DFT results

With MEAM (force field), we obtain for Co3Ni (space group P63/mmc) a volume of 11 Å³ per atom.

With MS-B86bl, we obtain for Mo3VS8 (space group P-6m2, hexagonal) ((0001) in-plane biaxial strain of +1.5%, no out-of-plane cell relaxation) a density of states within about 0.4 eV of the Fermi level of 0.109 states/eV per atom, a spin polarisation near the Fermi level of -43.45 % and a largest spin moment on one atom of 0.994 μB.

With r²SCAN, we obtain for V6CrGe (space group Pm-3, cubic) (uniaxially strained by -1.2% along [001]) a density of states within about 0.2 eV of the Fermi level of 0.783 states/eV per atom, an energy relative to the unstrained cell of 1.757 meV/atom and a uniaxial stress, positive in tension of -3.441 GPa.

Calculations on Cd3BeS2Te2 (space group Pmm2, orthorhombic) with r²SCAN yield a hole mass (harmonic mean over directions) of 0.287 m_e.

With PBEsol+SOC, we obtain for Pb3Mg2S5 (space group I4/mmm, tetragonal) (remark: doubtful: it includes the strain energy of another functional's geometry) an energy of formation of -0.8 eV per atom.

With r²SCAN, we obtain for Ti3Ta2NbGe4 (space group Amm2, orthorhombic) (ε_biax = +1% in the (001) plane) a density of states within about 0.2 eV of the Fermi level of 0.342 states/eV per atom, an energy relative to the unstrained cell of 2.883 meV/atom and a mean in-plane stress, positive in tension of 3.020 GPa.

Calculations on In3AlNAs3 (space group P3m1) (+1.2% biaxial strain in the (0001) plane) with r²SCAN yield a volume of 24 Å³ per atom.

With MACE-MPA-0 (machine-learned potential), we obtain for HfMo3V2N6 (space group P3m1, trigonal) (remark: without LO-TO splitting) a top optical phonon of 553 cm⁻¹.

Calculations on C6H4ClNO (space group P21, monoclinic) with r²SCAN+D3(BJ) (remark: doubtful) yield a hole mass (harmonic mean over directions) of 2.501 m_e.

When ZnS (β, zincblende, F-43m) is measured, the band gap is 3.84 eV. Calculations on ZnS (zinc sulfide) (space group P42/mnm, tetragonal) with PBEsol+D3(BJ) yield a theoretical band gap of 2.7 eV.

Calculations on Ga2Al5Sb7 (space group R3m, rhombohedral) with vdW-DF2 yield a hole mass (harmonic mean over directions) of 0.091 m_e.

With DFT-LDA, we obtain for InCrFCl2 (space group P4/mmm, tetragonal) (++− spin pattern) a largest spin moment on one atom of 2.933 μB and an energy relative to the parallel start of -6.290 meV per Cr atom.

Calculations on Ba3Al2In4 (space group C2/m) with r²SCAN yield a bulk modulus of 35 GPa.

With r²SCAN, we obtain for Ba3Mg2Cu2As4 (space group P-3m1, trigonal) (using the Ba3Mg2Cu2Sb4 cell parameters) a shear modulus (Hill average) of 7.75 GPa, a Young's modulus (Hill average) of 20.94 GPa, an elastic constant C11 of 33.07 GPa, an elastic constant C12 of 31.73 GPa and an elastic constant C13 of 5.18 GPa.

With PET-OMat-S (machine-learned potential), we obtain for Zr4Pt2NiPd (space group P1, triclinic) (ordered, space group P1, 67% unlike pairs) a bulk modulus of 147 GPa.

Calculations on YGe3O6H3 (space group R3m, rhombohedral) (using the ScGe3O6H3 cell parameters) with GGA-PBEsol (remark: doubtful) yield a hole mass (harmonic mean over directions) of 2.288 m_e.

Calculations on HfPdCu (space group I4mm) (-1.5% biaxial strain in the (110) plane) with WC yield a density of states within about 0.2 eV of the Fermi level of 0.396 states/eV per atom and a mean Fermi velocity of 4.956 10⁵ m/s.

Experimentally, MgSiO3 (enstatite, Pbca) has a band gap of 8.8 eV (300 K, normal-incidence specular reflectance). Calculations on magnesium metasilicate post-perovskite (space group Cmcm, orthorhombic) with HSE yield a theoretical band gap of 7.0 eV.

With WC, we obtain for MnAgGa2 (space group P4/mmm, tetragonal) a net moment of 0.5 μB per atom.

With r²SCAN, we obtain for BaLi2GeS4 (space group I-42m, tetragonal) a volume of 23 Å³ per atom.

Calculations on VNi5 (space group C2/m, monoclinic) with MACE-MPA-0 (machine-learned potential) yield a lowest optical phonon at the zone centre (negative if imaginary) of 159.4 cm⁻¹.

With r²SCAN+rVV10, we obtain for Ca2VO4 (space group Pbam, orthorhombic) ((010)-layered antiferromagnetic order) a largest spin moment on one atom of 1.001 μB.

Calculations on CrCo2Ge (space group P4/mmm) with GGA-PBEsol (remark: without LO-TO splitting) yield a top optical phonon of 300 cm⁻¹.

With GGA-PBEsol, we obtain for Hf2Ir2Co2InSn (space group P-4m2, tetragonal) (using the Hf2Ir2Co2ZnIn cell parameters) a reflectance at 589 nm of 47.78 %, a refractive index at 589 nm of 4.133, an extinction coefficient at 589 nm of 2.304, a refractive index at 193 nm of 1.762 and an extinction coefficient at 193 nm of 2.386.